Simulation summary

When a Si vacancy near the interface of nitridated SiO$_2$ with the polar faces of 4H-SiC (1.3 Å into the 4H-SiC from interface 2, the C face, (000-1), of 4H-SiC against nitrided SiO2, at a site bonded to 2 C + 2 N) is calculated with hybrid DFT (HSE06) (remark: one site in one model; a metastable level; the defect moves or rebonds away from this site; includes a wider rearrangement of the stack; not converged with the cell's size; this method missed its lab check), the +1/0 CTL referenced to the VBM of amorphous SiO$_2$ is 3.81 eV and the trap level (+1/0) below E$_C$ of a-SiO$_2$ is 3.66 eV.